Computed values

formula	case	method	remark	reaction threshold energy from thermochemistry at 0 K [eV]
gas-phase dissociative ionization e⁻ + SiI(OMe)3 → Si(OMe)3 + I⁺ + 2 e⁻	-	ωB97M-V//ωB97X-D3(BJ)	not checked against measurements	13.95
gas-phase ion-pair formation e⁻ + Ru(EtCp)(CO)2 → Ru(EtCp)(CO)⁻ + CO⁺ + e⁻	-	PBE0-D3(BJ)//ωB97X-D3(BJ)	not checked against measurements	15.24
gas-phase dissociative electron attachment e⁻ + Hdmamp → CH2NMe2⁻ + (CH3)2COH	parent molecule: 1-dimethylamino-2-methyl-2-propanol	PBE0-D3(BJ)//ωB97X-D3(BJ)	not checked against measurements	3.45
the gas-phase dissociative ionization e⁻ + BMe2Br → BMeBr⁺ + CH3 + 2 e⁻	-	CCSD(T)//ωB97X-D3(BJ)	not checked against measurements	11.08
electron-induced dipolar dissociation of gaseous SI2 into I⁻ and SI⁺	-	ωB97M-V//ωB97X-D3(BJ)	not checked against measurements	7.66
gas-phase dissociative electron attachment e⁻ + ZnEt(NiPr2) → ZnEt + NiPr2⁻	-	r²SCAN-D4//ωB97X-D3(BJ)	not checked against measurements	2.20
gas-phase ion-pair formation e⁻ + Ir(C5Me5)(CO) → Ir(C5Me5)⁻ + CO⁺ + e⁻	-	B2GP-PLYP-D3(BJ)//ωB97X-D3(BJ)	not checked against measurements; a ground state's spin is unsure	16.26
electron-induced dipolar dissociation of gaseous RhH(PF3)2 into H⁻ and Rh(PF3)2⁺	-	ωB97M-V//ωB97X-D3(BJ)	not checked against measurements	9.53
gas-phase DEA reaction RuH2Cl + e⁻ → RuH2 + Cl⁻	-	r²SCAN-D4//ωB97X-D3(BJ)	not checked against measurements; a species has a lower, rearranged form	-0.01
gas-phase dissociative electron attachment e⁻ + Hf(tBu)Cl3 → HfCl3 + tBu⁻	-	PBE0-D3(BJ)//ωB97X-D3(BJ)	not checked against measurements	3.10
dissociative electron capture by gaseous SnBrI3 to give SnBrI2⁻ and atomic iodine	-	CCSD(T)//ωB97X-D3(BJ)	not checked against measurements	-1.68
gas-phase dissociative electron attachment e⁻ + SiH3(iPr) → SiH3 + iPr⁻	-	ωB97M-V//ωB97X-D3(BJ)	not checked against measurements	3.75
gas-phase dissociative electron attachment e⁻ + MoO(OEt) → MoO⁻ + OEt	-	r²SCAN-D4//ωB97X-D3(BJ)	not checked against measurements; a ground state's spin is unsure; a structure keeps a stray imaginary mode	3.47
the gas-phase dissociative ionization e⁻ + GaClI2 → GaClI⁺ + I + 2 e⁻	-	r²SCAN-D4//ωB97X-D3(BJ)	not checked against measurements	10.64
gas-phase dissociative electron attachment e⁻ + ZnCl(OMe) → ZnCl + OCH3⁻	-	B2GP-PLYP-D3(BJ)//ωB97X-D3(BJ)	not checked against measurements	1.99
gas-phase dissociative ionization e⁻ + Mo(NCMe) → Mo + MeCN⁺ + 2 e⁻	NCMe: acetonitrile	r²SCAN-D4//ωB97X-D3(BJ)	not checked against measurements	12.46
gas-phase DEA reaction CHI + e⁻ → CI + H⁻	-	ωB97M-V//ωB97X-D3(BJ)	not checked against measurements; a ground state's spin is unsure	2.75
gas-phase ion-pair process e⁻ + AlF(NH2) → AlF⁺ + NH2⁻ + e⁻	-	r²SCAN-D4//ωB97X-D3(BJ)	not checked against measurements	11.40
the gas-phase ion-pair formation e⁻ + SiFBr3 → SiBr3⁺ + F⁻ + e⁻	-	CCSD(T)//ωB97X-D3(BJ)	not checked against measurements	10.69
gas-phase dissociative electron attachment e⁻ + LaCl2(OiPr) → LaCl2⁻ + OiPr	-	PBE0-D3(BJ)//ωB97X-D3(BJ)	not checked against measurements	3.74
gas-phase ion-pair formation e⁻ + TeH(NEtMe) → TeH⁻ + NEtMe⁺ (rearranged) + e⁻	-	CCSD(T)//ωB97X-D3(BJ)	not checked against measurements	4.91
gas-phase dissociative ionization e⁻ + Sn(OH)(acac) → Sn(OH)⁺ + acac + 2 e⁻	acac: acetylacetonato	B2GP-PLYP-D3(BJ)//ωB97X-D3(BJ)	not checked against measurements	10.72
the gas-phase ion-pair formation e⁻ + NbO(OMe)3 → NbO(OMe)2⁺ + OCH3⁻ + e⁻	-	B2GP-PLYP-D3(BJ)//ωB97X-D3(BJ)	not checked against measurements	10.16
the gas-phase dissociative electron attachment e⁻ + SnF(OH)3 → Sn(OH)3 + F⁻	-	ωB97M-V//ωB97X-D3(BJ)	not checked against measurements	1.46
gas-phase dissociative electron attachment e⁻ + ZnEt(OiPr) → ZnEt⁻ + OiPr	-	B2GP-PLYP-D3(BJ)//ωB97X-D3(BJ)	not checked against measurements	3.08
electron-induced dipolar dissociation of gaseous MoOS into O⁻ and MoS⁺	-	ωB97M-V//ωB97X-D3(BJ)	not checked against measurements	12.04
CCl2I⁺ + I + 2e⁻ channel in electron ionization of gaseous CCl2I2	-	CCSD(T)//ωB97X-D3(BJ)	-	9.42
gas-phase reaction e + W(CO)5(OH2) → H2O⁺ + W(CO)5 + 2e	-	PBE0-D3(BJ)//ωB97X-D3(BJ)	not checked against measurements	13.29
CF3⁻ + Se DEA channel of gaseous Se(CF3)	-	r²SCAN-D4//ωB97X-D3(BJ)	not checked against measurements	1.08
gas-phase DEA reaction AlCl2(AsH3) + e⁻ → AlCl(AsH3) + Cl⁻	-	B2GP-PLYP-D3(BJ)//ωB97X-D3(BJ)	not checked against measurements	-0.19
gas-phase dissociative ionization e⁻ + GeCl2(NEt2) → GeCl(NEt2) + Cl⁺ + 2 e⁻	-	ωB97M-V//ωB97X-D3(BJ)	not checked against measurements	14.94
gas-phase ion-pair formation e⁻ + TiCl2(NEt2) → TiCl(NEt2)⁺ + Cl⁻ + e⁻	-	B2GP-PLYP-D3(BJ)//ωB97X-D3(BJ)	not checked against measurements	7.55